1. tetragonal Ag₂IBr [No. 123]: the RPA on the rivals' mixture (on PBEsol's orbitals) ΔE_RPA relative to the competing phase mixture 21 meV atom⁻¹